Relaxed structures from a DFT study of these cases:
- tetrakis(dimethylamido)hafnium adsorbed on a full inhibitor layer of 3-hexyne (bound by hexyne → C6H9* + ½ H2; 3.2 per nm²) on bare cubic TaN(100), distorted
- the reaction Hf(NMe2)4 → C8H23HfN4* + H* (by C-H scission, on the surface's metal atoms; Hf(NMe2)4 = tetrakis(dimethylamido)hafnium) at a full inhibitor layer of 3-hexyne (bound by hexyne → C6H9* + ½ H2; 3.2 per nm²) on bare cubic TaN(100), distorted
- tetrakis(dimethylamido)hafnium adsorbed on a full inhibitor layer of 3-hexyne (bound by hexyne → C6H9* + ½ H2; 3.2 per nm²), less one molecule per cell, on bare cubic TaN(100), distorted
- the reaction Hf(NMe2)4 → C8H23HfN4* + H* (by C-H scission, on the surface's metal atoms; Hf(NMe2)4 = tetrakis(dimethylamido)hafnium) at a full inhibitor layer of 3-hexyne (bound by hexyne → C6H9* + ½ H2; 3.2 per nm²), less one molecule per cell, on bare cubic TaN(100), distorted
- the reaction Hf(NMe2)4 → Hf(NMe2)3* + NMe2* (Hf(NMe2)4 = tetrakis(dimethylamido)hafnium) at a full inhibitor layer of 3-hexyne (bound by hexyne → C6H9* + ½ H2; 3.2 per nm²), less one molecule per cell, on bare cubic TaN(100), distorted

They can include metastable forms and reference structures, such as a clean host or a free molecule. Learned potentials proposed many of the starting structures, and made any amorphous part.

A slab (C38H69HfN52Ta48, net moment 1.9 μB), relaxed in r2SCAN+rVV10 with the first 32 atoms held:
208
Lattice="12.4087 0 0 0 12.4087 0 0 0 27.5" pbc="T T F"
N 0 0 6
N 3.102 0 6
N 6.204 0 6
N 9.306 0 6
Ta 1.551 1.551 6
Ta 4.653 1.551 6
Ta 7.755 1.551 6
Ta 10.858 1.551 6
N 0 3.102 6
N 3.102 3.102 6
N 6.204 3.102 6
N 9.306 3.102 6
Ta 1.551 4.653 6
Ta 4.653 4.653 6
Ta 7.755 4.653 6
Ta 10.858 4.653 6
N 0 6.204 6
N 3.102 6.204 6
N 6.204 6.204 6
N 9.306 6.204 6
Ta 1.551 7.755 6
Ta 4.653 7.755 6
Ta 7.755 7.755 6
Ta 10.858 7.755 6
N 0 9.306 6
N 3.102 9.306 6
N 6.204 9.306 6
N 9.306 9.306 6
Ta 1.551 10.858 6
Ta 4.653 10.858 6
Ta 7.755 10.858 6
Ta 10.858 10.858 6
N 1.559 1.722 8.044
N 10.859 4.82 8.035
N 4.642 7.56 8
N 1.539 7.928 8.037
N 7.752 1.746 8.052
Ta 3.307 3.116 8.116
Ta 6.017 3.154 8.116
N 1.549 4.466 8.08
N 7.769 4.496 8.054
N 7.774 7.943 8.083
Ta 5.998 9.29 8.149
Ta 9.509 9.291 8.117
Ta 12.252 9.301 8.149
N 1.571 10.682 8.066
N 7.738 10.674 8.072
N 10.851 11.056 8.099
Ta 0.189 0.011 8.214
Ta 6.32 0.005 8.174
Ta 9.149 0.031 8.19
N 4.658 1.423 8.152
N 10.861 1.39 8.201
Ta 9.495 3.11 8.157
Ta 12.223 3.076 8.155
N 4.656 4.826 8.168
Ta 0.156 6.216 8.201
Ta 2.95 6.207 8.22
Ta 6.356 6.197 8.206
Ta 9.176 6.208 8.208
N 10.879 7.601 8.174
Ta 3.269 9.29 8.167
N 4.652 10.999 8.162
Ta 2.946 12.393 8.179
Ta 7.761 1.525 10.149
Ta 7.774 7.736 10.149
Ta 7.732 10.913 10.132
Ta 1.584 4.68 10.153
Ta 10.888 10.82 10.155
Ta 1.518 1.528 10.347
N 3.13 3.092 10.302
N 6.191 3.165 10.305
Ta 7.748 4.769 10.348
Ta 4.705 7.789 10.298
N 12.384 9.239 10.346
Ta 1.552 10.853 10.345
N 0.008 3.047 10.363
N 9.307 3.078 10.362
Ta 10.948 4.596 10.389
N 3.176 6.17 10.399
N 6.173 6.207 10.394
N 12.355 6.201 10.385
N 9.383 6.253 10.409
Ta 1.519 7.634 10.363
N 3.091 9.298 10.36
N 9.273 9.338 10.361
N 6.238 9.362 10.376
N 3.139 12.37 10.374
N 6.19 12.395 10.399
N 12.362 12.398 10.435
N 9.289 12.374 10.455
Ta 10.816 1.438 10.842
Ta 4.704 1.553 10.758
Ta 4.62 4.696 10.901
Ta 10.808 7.812 10.867
Ta 4.659 10.821 10.897
H 4.751 7.873 12.077
H 8.043 2.156 12.388
H 1.585 6.006 12.539
C 1.539 1.762 12.575
C 11.223 4.587 12.621
C 7.848 4.968 12.578
C 1.564 7.11 12.553
C 1.352 10.76 12.564
C 4.004 1.504 12.669
C 5.305 1.688 12.73
H 1.431 2.854 12.672
H 12.308 4.724 12.736
C 5.378 5.06 12.746
H 7.725 0.443 12.815
C 10.733 0.805 12.804
C 10.798 2.124 12.753
C 11.553 7.759 12.769
C 10.29 8.154 12.838
H 0.489 10.123 12.785
C 3.856 10.62 12.751
C 4.127 4.672 12.937
H 8.752 5.521 12.852
C 5.158 10.801 12.913
H 1.063 11.762 12.888
H 0.638 1.36 13.035
H 7.995 3.959 12.974
H 10.789 5.499 13.037
H 2.547 7.36 12.971
H 6.611 6.67 13.058
C 7.73 1.467 13.192
C 6.642 5.59 13.284
C 2.747 1.312 13.393
H 2.557 9.176 13.38
H 8.812 9.529 13.449
C 2.564 10.271 13.373
C 10.81 3.395 13.494
C 0.417 7.525 13.491
H 11.232 11.273 13.511
H 2.677 0.237 13.579
C 6.376 1.878 13.726
C 9.307 8.632 13.844
C 10.642 12.141 13.828
H 8.526 1.547 13.933
H 9.795 3.56 13.879
H 8.504 7.885 13.927
H 6.948 11.433 13.907
H 9.603 11.783 13.854
H 6.399 2.941 13.996
H 2.373 3.958 13.974
H 0.673 8.446 14.032
C 6.08 10.789 14.08
C 3.267 4.561 14.153
H 6.493 9.773 14.153
H 0.246 6.771 14.275
H 2.767 1.774 14.392
H 11.448 3.309 14.387
H 6.705 5.514 14.38
H 2.905 5.573 14.365
H 4.353 8.226 14.417
H 2.517 10.576 14.431
H 6.155 1.334 14.653
H 5.96 7.498 15.03
H 10.739 9.623 15.126
C 11.079 0.189 15.219
H 12.122 0.513 15.199
H 4.332 3.002 15.241
C 4.91 7.706 15.19
C 9.916 8.913 15.215
H 4.845 12.099 15.291
C 4.021 4.039 15.375
C 5.399 11.163 15.397
H 4.927 4.635 15.523
H 2.385 7.51 15.495
H 10.477 1.037 15.553
H 7.701 3.89 15.655
H 8.613 6.122 15.679
H 10.319 7.997 15.652
H 4.688 10.39 15.695
H 9.179 9.331 15.907
H 10.983 11.798 15.956
H 6.127 11.283 16.204
H 3.401 4.096 16.275
N 4.319 7.233 16.293
C 2.909 7.57 16.453
C 7.362 4.022 16.694
C 8.295 6.219 16.728
H 6.46 3.419 16.818
H 2.792 8.589 16.84
H 8.107 7.277 16.924
N 7.113 5.42 16.988
H 2.428 6.879 17.147
H 8.141 3.606 17.349
H 6.421 8.921 17.32
H 9.143 5.911 17.358
Hf 5.411 6.185 17.782
C 6.437 8.959 18.414
H 5.119 3.051 18.534
H 3.355 3.048 18.679
H 7.471 9.167 18.729
H 5.821 9.82 18.711
N 4.277 4.939 18.901
N 5.935 7.726 18.988
C 4.279 3.503 19.065
H 2.202 5.217 19.258
H 3.209 6.656 19.498
C 3.182 5.567 19.617
H 4.365 3.222 20.124
C 5.884 7.781 20.432
H 3.233 5.359 20.696
H 5.507 6.842 20.841
H 5.231 8.594 20.784
H 6.881 7.956 20.864

A slab (C38H69HfN52Ta48), relaxed in r2SCAN+rVV10 with the first 32 atoms held:
208
Lattice="12.4087 0 0 0 12.4087 0 0 0 27.5" pbc="T T F"
N 0 0 6
N 3.102 0 6
N 6.204 0 6
N 9.306 0 6
Ta 1.551 1.551 6
Ta 4.653 1.551 6
Ta 7.755 1.551 6
Ta 10.858 1.551 6
N 0 3.102 6
N 3.102 3.102 6
N 6.204 3.102 6
N 9.306 3.102 6
Ta 1.551 4.653 6
Ta 4.653 4.653 6
Ta 7.755 4.653 6
Ta 10.858 4.653 6
N 0 6.204 6
N 3.102 6.204 6
N 6.204 6.204 6
N 9.306 6.204 6
Ta 1.551 7.755 6
Ta 4.653 7.755 6
Ta 7.755 7.755 6
Ta 10.858 7.755 6
N 0 9.306 6
N 3.102 9.306 6
N 6.204 9.306 6
N 9.306 9.306 6
Ta 1.551 10.858 6
Ta 4.653 10.858 6
Ta 7.755 10.858 6
Ta 10.858 10.858 6
N 10.885 4.78 8.046
N 4.636 7.544 8.048
N 7.643 7.833 8.046
N 1.571 10.662 8.047
N 4.663 1.505 8.129
N 1.534 1.688 8.067
N 7.735 1.713 8.111
Ta 9.527 3.042 8.13
Ta 12.206 3.001 8.135
Ta 3.276 3.174 8.145
N 1.49 4.429 8.064
N 7.927 4.548 8.119
N 1.585 7.915 8.066
Ta 9.408 9.19 8.14
Ta 3.278 9.323 8.149
Ta 5.973 9.321 8.131
Ta 12.279 9.266 8.132
N 7.721 10.664 8.057
N 10.821 10.951 8.087
Ta 6.282 12.403 8.149
Ta 9.155 0.009 8.206
N 10.855 1.317 8.186
Ta 6.126 3.242 8.19
N 4.602 4.776 8.198
Ta 6.251 6.012 8.168
Ta 2.941 6.139 8.206
Ta 0.187 6.203 8.198
Ta 9.269 6.303 8.189
N 10.94 7.61 8.239
N 4.616 11.034 8.171
Ta 0.158 12.371 8.211
Ta 2.909 12.39 8.175
Ta 4.668 7.786 10.136
Ta 7.684 10.933 10.133
Ta 7.892 1.514 10.219
N 2.992 3.012 10.209
Ta 1.722 4.769 10.16
N 6.214 6.399 10.206
Ta 10.754 10.835 10.164
N 9.354 3.019 10.333
N 6.251 3.064 10.324
N 12.39 3.081 10.327
Ta 7.574 4.815 10.344
Ta 1.482 7.783 10.334
Ta 7.867 7.77 10.304
N 3.056 9.329 10.339
N 6.215 9.341 10.333
N 12.3 9.311 10.344
N 12.3 0.038 10.386
Ta 1.557 1.544 10.382
Ta 10.814 4.592 10.37
N 0.023 6.153 10.399
N 9.34 6.197 10.431
N 3.069 6.321 10.354
N 9.271 9.355 10.412
Ta 1.488 10.923 10.354
N 6.125 12.322 10.388
N 3.091 12.407 10.385
Ta 4.783 1.533 10.601
N 9.299 12.366 10.552
Ta 10.878 7.774 10.897
Ta 10.852 1.46 10.952
Ta 4.477 10.753 10.979
Ta 6.27 3.168 12.423
C 6.162 5.408 12.451
H 5.424 7.403 12.45
C 7.591 7.551 12.478
C 1.595 7.799 12.548
C 1.068 11.074 12.546
C 4.444 1.677 12.593
C 1.852 1.903 12.572
H 1.647 2.985 12.566
C 10.537 4.579 12.579
H 9.478 4.279 12.652
C 5.027 4.731 12.721
C 11.683 7.484 12.747
H 6.912 11.024 12.727
H 0.637 12.058 12.704
C 11.135 2.258 12.799
H 3.436 6.108 12.752
C 6.309 6.846 12.849
H 1.38 8.839 12.766
H 0.256 10.366 12.766
C 3.532 10.769 12.793
H 8.428 7.012 12.928
H 2.604 7.629 12.936
C 10.654 8.301 12.895
H 7.6 8.565 12.895
C 10.872 0.974 12.985
C 5.726 1.289 13.036
H 2.947 4.438 12.964
H 10.592 5.575 13.019
C 4.682 10.124 12.976
H 0.648 5.907 13.082
H 8.071 12.326 13.076
H 1.035 1.486 13.164
C 3.714 5.176 13.242
H 0.029 3.823 13.289
C 0.542 6.977 13.305
C 3.158 1.687 13.353
C 11.372 3.588 13.387
C 2.237 10.865 13.516
C 7.264 11.722 13.498
H 9.703 10.041 13.658
H 3.11 0.736 13.885
H 6.128 6.889 13.931
H 11.26 11.524 13.914
C 6.094 0.183 13.965
C 10.053 9.068 14.021
H 8.321 5.096 14.091
H 4.547 8.409 14.128
H 6.169 9.053 14.127
H 2.122 9.943 14.102
C 10.817 0.077 14.173
H 3.25 2.442 14.151
C 5.119 9.343 14.182
H 5.231 11.969 14.185
H 8.223 1.465 14.304
H 9.28 2.867 14.263
H 9.143 8.549 14.34
H 7.663 11.111 14.311
H 2.267 11.658 14.273
H 0.612 7.092 14.397
H 9.769 12.258 14.398
H 11.164 3.629 14.47
N 7.226 3.325 14.563
C 8.392 2.448 14.731
C 3.683 5.358 14.758
H 6.396 0.593 14.947
C 7.695 4.697 14.891
H 11.936 9.681 14.932
H 6.843 5.361 15.017
H 2.678 5.618 15.1
H 4.359 6.158 15.073
H 0.153 0.856 15.19
C 10.984 9.228 15.221
H 3.985 4.432 15.253
C 11.513 0.639 15.411
C 4.844 9.951 15.563
H 3.84 10.374 15.629
H 11.052 1.571 15.745
H 11.204 8.254 15.663
H 8.679 2.329 15.806
H 8.284 4.702 15.817
H 5.559 10.734 15.819
H 10.529 9.857 15.992
H 4.337 0.348 16.08
H 2.758 1.137 16.083
H 8.699 0.145 16.157
H 11.483 12.334 16.238
H 4.929 9.174 16.328
Hf 6.366 2.515 16.469
C 3.709 1.054 16.626
N 4.352 2.35 16.761
H 2.525 3.39 16.949
H 5.702 5.377 16.923
H 7.755 11.273 16.931
C 8.153 12.291 17.061
N 7.095 0.829 17.338
C 3.475 3.247 17.485
H 3.487 0.615 17.611
H 3.926 4.229 17.625
H 7.186 5.972 17.675
C 6.368 5.244 17.78
N 6.869 3.885 17.856
H 8.877 12.25 17.889
H 5.907 11.854 18.424
C 6.375 0.433 18.542
H 3.229 2.843 18.48
H 5.798 5.507 18.682
H 5.59 1.153 18.788
C 7.701 3.7 19.029
H 8.564 4.382 19.012
H 8.078 2.679 19.072
H 7.056 0.377 19.403
H 7.143 3.906 19.953

A slab (C32H60HfN52Ta48), relaxed in r2SCAN+rVV10 with the first 32 atoms held:
193
Lattice="12.4087 0 0 0 12.4087 0 0 0 27.5" pbc="T T F"
N 0 0 6
N 3.102 0 6
N 6.204 0 6
N 9.306 0 6
Ta 1.551 1.551 6
Ta 4.653 1.551 6
Ta 7.755 1.551 6
Ta 10.858 1.551 6
N 0 3.102 6
N 3.102 3.102 6
N 6.204 3.102 6
N 9.306 3.102 6
Ta 1.551 4.653 6
Ta 4.653 4.653 6
Ta 7.755 4.653 6
Ta 10.858 4.653 6
N 0 6.204 6
N 3.102 6.204 6
N 6.204 6.204 6
N 9.306 6.204 6
Ta 1.551 7.755 6
Ta 4.653 7.755 6
Ta 7.755 7.755 6
Ta 10.858 7.755 6
N 0 9.306 6
N 3.102 9.306 6
N 6.204 9.306 6
N 9.306 9.306 6
Ta 1.551 10.858 6
Ta 4.653 10.858 6
Ta 7.755 10.858 6
Ta 10.858 10.858 6
N 10.852 4.833 8.037
Ta 9.143 0.019 8.15
N 1.51 1.739 8.051
N 7.763 1.743 8.053
Ta 3.275 3.081 8.125
Ta 6.028 3.146 8.12
Ta 9.513 3.11 8.149
N 1.535 4.46 8.055
N 7.788 4.478 8.061
N 4.673 7.542 8.085
N 1.559 7.899 8.07
N 7.751 7.937 8.078
Ta 3.28 9.258 8.122
Ta 9.508 9.275 8.117
N 1.614 10.68 8.06
N 7.765 10.674 8.096
N 4.629 11.04 8.097
N 10.837 11.041 8.062
Ta 0.155 0.02 8.22
Ta 6.342 0.017 8.215
Ta 2.934 0.056 8.156
N 4.668 1.418 8.176
N 10.855 1.387 8.195
Ta 12.211 3.087 8.166
N 4.64 4.789 8.209
Ta 2.962 6.165 8.162
Ta 6.369 6.158 8.232
Ta 9.168 6.209 8.178
N 10.875 7.594 8.185
Ta 6.055 9.307 8.229
Ta 12.262 9.277 8.167
Ta 0.133 6.207 8.266
Ta 7.691 1.497 10.148
Ta 1.516 4.724 10.149
Ta 1.487 10.9 10.127
Ta 7.72 7.728 10.16
Ta 4.735 7.847 10.199
Ta 4.688 10.794 10.189
Ta 10.927 10.816 10.154
Ta 7.669 10.884 10.165
N 3.111 3.081 10.309
N 6.168 3.138 10.331
N 9.278 3.067 10.325
N 9.295 9.336 10.337
N 3.102 12.367 10.325
Ta 1.481 1.508 10.368
N 0.001 3.035 10.392
Ta 10.941 4.608 10.389
Ta 7.693 4.718 10.353
N 3.12 6.238 10.372
N 9.326 6.223 10.399
Ta 1.482 7.711 10.385
N 3.082 9.319 10.36
N 12.389 9.273 10.422
N 9.255 12.377 10.392
N 12.345 0 10.465
N 6.136 6.222 10.453
N 12.331 6.239 10.479
N 6.146 12.391 10.486
N 6.283 9.321 10.602
Ta 4.689 1.523 10.8
Ta 10.768 1.451 10.85
Ta 4.566 4.689 10.856
Ta 10.768 7.775 10.888
H 4.257 8.21 12.456
H 4.352 10.761 12.457
C 1.536 1.469 12.61
C 11.209 4.577 12.625
C 7.757 4.693 12.576
C 1.598 7.879 12.62
H 10.709 10.507 12.608
C 3.95 1.167 12.66
H 12.304 4.649 12.719
C 5.278 4.906 12.749
C 10.72 0.84 12.831
C 5.187 1.588 12.828
H 7.939 1.559 12.755
C 10.698 2.155 12.751
H 7.887 3.628 12.802
C 11.509 7.739 12.776
H 1.856 8.942 12.766
H 1.607 2.526 12.908
C 3.968 4.736 12.856
H 8.68 5.177 12.906
C 10.201 7.903 12.893
H 7.83 9.228 12.925
H 0.595 1.111 13.028
H 10.83 5.507 13.049
H 2.464 7.324 12.99
H 5.965 8.172 12.999
H 6.066 10.655 12.982
H 12.376 11.018 12.987
H 2.58 12.038 13.026
C 2.692 0.703 13.257
C 6.574 5.233 13.383
H 6.642 6.327 13.396
C 4.931 8.256 13.351
C 5.031 10.64 13.35
C 11.369 10.906 13.397
H 7.423 0.052 13.518
C 10.751 3.41 13.503
C 0.377 7.535 13.484
H 1.959 4.545 13.611
C 7.494 1.133 13.667
H 0.406 6.468 13.741
H 9.745 3.607 13.892
H 4.681 7.372 13.939
C 8.294 9.208 13.916
H 4.853 11.548 13.933
C 10.824 12.227 13.901
C 6.138 1.761 13.954
C 2.975 4.749 13.971
C 9.243 8.017 14.029
H 8.826 10.154 14.039
H 6.275 2.83 14.136
H 8.651 7.094 14.058
N 4.699 9.463 14.085
H 11.398 10.129 14.163
H 9.83 12.073 14.34
H 2.692 0.766 14.357
H 11.39 3.29 14.394
H 6.607 4.937 14.446
H 2.943 5.769 14.38
H 8.212 1.329 14.466
H 0.383 8.06 14.453
H 11.448 0.204 14.718
H 3.311 2.744 14.721
H 7.499 9.168 14.665
H 5.719 1.345 14.881
H 9.785 8.06 14.984
H 1.633 9.854 14.975
H 1.216 11.569 15.025
C 3.326 3.768 15.09
H 4.328 3.963 15.478
C 1.516 10.715 15.647
H 6.524 11.586 15.642
H 2.616 3.847 15.917
H 4.61 6.022 16.107
Hf 4.227 9.626 16.091
H 0.681 10.493 16.33
N 2.748 10.983 16.362
H 2.113 6.377 16.534
H 5.698 7.365 16.472
H 2.406 0.647 16.599
H 7.812 10.86 16.608
N 3.653 7.809 16.746
C 6.787 11.26 16.652
C 4.764 6.874 16.783
H 1.605 7.966 17.128
N 5.846 10.274 17.141
C 2.404 7.224 17.172
C 2.654 12.162 17.193
H 6.812 12.153 17.294
H 3.602 12.344 17.702
H 4.933 6.475 17.794
H 1.87 12.056 17.957
H 2.463 6.85 18.205
H 7.218 9.295 18.426
C 6.226 9.771 18.445
H 5.504 9.029 18.798
H 6.266 10.577 19.191

A slab (C32H60HfN52Ta48), relaxed in r2SCAN+rVV10 with the first 32 atoms held:
193
Lattice="12.4087 0 0 0 12.4087 0 0 0 27.5" pbc="T T F"
N 0 0 6
N 3.102 0 6
N 6.204 0 6
N 9.306 0 6
Ta 1.551 1.551 6
Ta 4.653 1.551 6
Ta 7.755 1.551 6
Ta 10.858 1.551 6
N 0 3.102 6
N 3.102 3.102 6
N 6.204 3.102 6
N 9.306 3.102 6
Ta 1.551 4.653 6
Ta 4.653 4.653 6
Ta 7.755 4.653 6
Ta 10.858 4.653 6
N 0 6.204 6
N 3.102 6.204 6
N 6.204 6.204 6
N 9.306 6.204 6
Ta 1.551 7.755 6
Ta 4.653 7.755 6
Ta 7.755 7.755 6
Ta 10.858 7.755 6
N 0 9.306 6
N 3.102 9.306 6
N 6.204 9.306 6
N 9.306 9.306 6
Ta 1.551 10.858 6
Ta 4.653 10.858 6
Ta 7.755 10.858 6
Ta 10.858 10.858 6
N 1.51 1.741 8.05
N 1.524 4.461 8.05
N 10.856 4.835 8.037
Ta 9.139 0.021 8.147
N 7.766 1.746 8.053
Ta 3.27 3.091 8.126
Ta 6.026 3.152 8.116
N 7.784 4.478 8.055
N 4.675 7.542 8.088
N 1.568 7.894 8.071
N 7.755 7.934 8.08
Ta 3.285 9.258 8.118
Ta 9.514 9.266 8.108
N 1.617 10.682 8.064
N 7.774 10.675 8.1
N 4.628 11.043 8.096
N 10.838 11.034 8.072
Ta 0.156 0.021 8.22
Ta 6.344 0.02 8.211
Ta 2.937 0.059 8.154
N 4.666 1.427 8.176
N 10.848 1.388 8.198
Ta 9.511 3.117 8.157
Ta 12.206 3.085 8.16
N 4.647 4.793 8.219
Ta 2.967 6.154 8.171
Ta 6.376 6.159 8.231
Ta 9.169 6.203 8.192
N 10.88 7.589 8.185
Ta 6.062 9.308 8.226
Ta 12.268 9.269 8.155
Ta 0.135 6.204 8.27
Ta 1.536 4.726 10.149
Ta 10.915 10.826 10.145
Ta 1.474 10.905 10.131
Ta 7.691 1.495 10.15
Ta 7.734 7.747 10.165
Ta 4.743 7.849 10.199
Ta 4.693 10.794 10.189
Ta 7.664 10.874 10.169
N 3.112 3.084 10.31
N 6.176 3.141 10.326
N 9.281 3.065 10.334
N 9.292 9.353 10.327
N 3.101 12.366 10.324
Ta 1.482 1.504 10.372
N 0.008 3.044 10.383
Ta 10.946 4.62 10.392
Ta 7.714 4.719 10.352
N 3.133 6.249 10.38
N 6.153 6.228 10.45
N 9.345 6.246 10.408
Ta 1.496 7.71 10.385
N 3.09 9.322 10.36
N 12.389 9.288 10.42
N 9.254 12.372 10.381
N 12.35 6.242 10.487
N 6.144 12.396 10.482
N 12.345 12.403 10.477
N 6.282 9.318 10.613
Ta 4.682 1.532 10.791
Ta 10.78 1.453 10.832
Ta 4.579 4.694 10.851
Ta 10.79 7.808 10.878
H 4.412 8.184 12.517
H 4.445 10.781 12.453
C 1.521 1.434 12.615
C 11.215 4.556 12.626
C 7.783 4.724 12.578
C 1.582 7.91 12.618
C 3.949 1.181 12.655
H 7.926 1.634 12.651
H 12.309 4.648 12.719
C 5.295 4.916 12.741
H 1.802 8.984 12.737
C 10.671 0.789 12.787
C 5.185 1.606 12.812
C 10.736 2.108 12.753
H 7.936 3.666 12.819
C 3.985 4.746 12.85
C 11.494 7.796 12.791
C 10.202 8.08 12.847
H 1.546 2.485 12.938
H 8.693 5.234 12.909
H 0.593 1.025 13.014
H 2.467 7.396 13.008
H 6.139 10.655 13.026
H 2.613 12.032 13.02
H 10.823 5.481 13.057
H 6.092 8.264 13.12
C 2.7 0.698 13.255
H 7.44 0.091 13.37
C 6.588 5.252 13.376
H 6.646 6.346 13.379
C 5.043 8.3 13.441
C 5.094 10.672 13.372
C 10.78 3.374 13.502
C 0.366 7.549 13.486
H 8.598 9.285 13.532
H 11.416 11.36 13.516
C 7.513 1.165 13.559
H 1.982 4.518 13.607
H 0.386 6.473 13.698
H 9.693 11.539 13.65
C 10.635 12.092 13.777
C 6.165 1.773 13.912
H 9.772 3.557 13.895
H 8.433 7.582 13.863
C 9.166 8.401 13.862
H 4.916 11.597 13.927
C 2.992 4.752 13.964
H 6.295 2.84 14.112
H 4.814 7.425 14.052
N 4.732 9.516 14.12
H 8.261 1.334 14.335
H 2.702 0.756 14.354
H 11.424 3.269 14.389
H 6.622 4.965 14.441
H 2.936 5.779 14.355
H 0.391 8.037 14.472
H 3.381 2.77 14.75
H 1.104 11.413 14.739
H 5.786 1.33 14.844
H 1.665 9.74 14.816
C 3.366 3.801 15.101
C 10.804 0.139 15.225
C 9.716 8.607 15.27
H 10.432 9.432 15.284
H 11.767 0.637 15.357
C 1.416 10.616 15.43
H 10.027 0.855 15.501
H 4.361 4.032 15.488
H 10.238 7.709 15.609
H 6.694 11.428 15.585
H 2.652 3.873 15.925
H 10.755 11.709 15.923
H 8.92 8.832 15.984
H 0.542 10.35 16.046
Hf 4.118 9.743 16.079
N 2.551 11.014 16.241
H 4.587 6.114 16.297
H 2.008 0.642 16.407
H 2.076 6.456 16.503
H 5.638 7.484 16.678
C 6.778 11.274 16.664
N 3.577 7.921 16.764
C 4.686 7.001 16.938
H 7.746 10.786 16.852
H 1.5 8.059 16.986
C 2.28 12.189 17.035
C 2.306 7.335 17.122
H 6.817 12.265 17.141
N 5.673 10.481 17.161
H 3.16 0.053 17.62
H 1.443 12.021 17.728
H 4.773 6.653 17.978
H 2.292 7.007 18.172
C 5.809 10.196 18.576
H 6.74 9.65 18.794
H 4.974 9.585 18.931
H 5.825 11.118 19.176

A slab (C24H36N48Ta48), relaxed in r2SCAN+rVV10 with the first 32 atoms held:
156
Lattice="12.4087 0 0 0 12.4087 0 0 0 22.5" pbc="T T F"
N 0 0 6
N 3.102 0 6
N 6.204 0 6
N 9.306 0 6
Ta 1.551 1.551 6
Ta 4.653 1.551 6
Ta 7.755 1.551 6
Ta 10.858 1.551 6
N 0 3.102 6
N 3.102 3.102 6
N 6.204 3.102 6
N 9.306 3.102 6
Ta 1.551 4.653 6
Ta 4.653 4.653 6
Ta 7.755 4.653 6
Ta 10.858 4.653 6
N 0 6.204 6
N 3.102 6.204 6
N 6.204 6.204 6
N 9.306 6.204 6
Ta 1.551 7.755 6
Ta 4.653 7.755 6
Ta 7.755 7.755 6
Ta 10.858 7.755 6
N 0 9.306 6
N 3.102 9.306 6
N 6.204 9.306 6
N 9.306 9.306 6
Ta 1.551 10.858 6
Ta 4.653 10.858 6
Ta 7.755 10.858 6
Ta 10.858 10.858 6
N 1.515 1.735 8.047
N 7.753 1.74 8.046
N 10.853 4.827 8.039
Ta 3.277 3.072 8.127
Ta 6.017 3.136 8.124
N 1.553 4.47 8.056
N 7.773 4.457 8.052
N 4.691 7.546 8.105
N 1.539 7.895 8.055
N 7.795 7.918 8.08
Ta 3.268 9.237 8.115
Ta 9.525 9.266 8.117
N 1.616 10.677 8.077
N 7.81 10.68 8.099
N 4.618 11.01 8.129
N 10.833 11.048 8.069
Ta 0.158 0.023 8.218
Ta 6.345 0.001 8.204
Ta 9.129 0.026 8.157
Ta 2.948 0.05 8.15
N 4.671 1.406 8.177
N 10.854 1.389 8.198
Ta 9.502 3.111 8.161
Ta 12.214 3.085 8.162
N 4.645 4.787 8.2
Ta 2.975 6.176 8.164
Ta 6.384 6.154 8.205
Ta 9.157 6.18 8.185
N 10.877 7.575 8.169
Ta 6.113 9.305 8.203
Ta 12.254 9.277 8.154
Ta 0.139 6.202 8.269
Ta 10.927 10.822 10.144
Ta 1.476 10.885 10.138
Ta 7.697 1.487 10.151
Ta 1.505 4.704 10.151
Ta 4.779 7.848 10.205
Ta 7.676 7.822 10.183
Ta 4.733 10.747 10.214
Ta 7.624 10.786 10.195
N 3.093 3.049 10.299
N 6.166 3.132 10.331
N 9.278 3.07 10.343
N 3.11 12.335 10.323
Ta 1.487 1.465 10.381
N 0.012 3.025 10.393
Ta 10.956 4.609 10.395
Ta 7.704 4.732 10.353
N 3.139 6.217 10.374
N 6.161 6.219 10.404
N 9.314 6.245 10.376
Ta 1.517 7.691 10.379
N 0.012 9.273 10.411
N 3.111 9.302 10.391
N 9.307 9.337 10.355
N 9.253 12.351 10.356
N 12.33 6.243 10.474
N 6.144 12.382 10.462
N 12.338 12.389 10.465
Ta 4.669 1.509 10.809
Ta 10.784 1.462 10.826
Ta 4.57 4.672 10.839
Ta 10.801 7.806 10.87
N 6.224 9.304 10.876
C 1.504 1.323 12.617
H 7.918 1.738 12.586
C 11.215 4.583 12.632
C 7.721 4.856 12.578
C 1.6 7.582 12.606
C 3.952 1.149 12.68
C 10.734 2.126 12.747
C 5.26 5.025 12.717
C 10.696 0.805 12.779
C 5.185 1.589 12.82
C 4.015 4.594 12.847
H 12.306 4.681 12.759
C 11.551 8.048 12.751
H 7.799 3.81 12.896
H 8.652 5.333 12.899
H 1.599 6.521 12.885
H 2.571 7.971 12.948
C 10.231 8.017 12.857
H 0.598 0.838 12.977
H 1.427 2.366 12.955
H 10.819 5.512 13.052
H 2.663 11.988 13.136
H 6.561 6.584 13.169
H 7.472 0.154 13.267
C 2.71 0.668 13.301
C 6.529 5.493 13.311
H 0.63 9.372 13.34
C 0.465 8.283 13.376
H 11.44 11.342 13.419
C 7.538 1.223 13.487
C 10.744 3.397 13.489
H 8.483 8.962 13.565
H 2.038 4.434 13.652
H 9.735 11.566 13.678
C 10.699 12.089 13.748
H 9.715 3.579 13.825
C 6.187 1.79 13.893
C 9.195 8.196 13.906
C 3.081 4.324 13.973
H 8.602 7.276 13.972
H 6.283 2.864 14.091
H 8.308 1.378 14.245
H 3.188 3.263 14.232
H 2.7 0.806 14.393
H 11.338 3.301 14.41
H 6.574 5.334 14.399
H 0.463 8.022 14.443
H 5.854 1.324 14.829
H 3.241 6.25 14.95
C 10.986 0.1 15.187
C 3.345 5.192 15.2
H 10.365 9.463 15.215
H 11.963 0.585 15.25
C 9.762 8.556 15.276
H 10.24 0.816 15.538
H 4.357 5.033 15.576
H 10.407 7.755 15.644
H 10.984 11.654 15.866
H 2.642 4.962 16.004
H 8.969 8.719 16.009
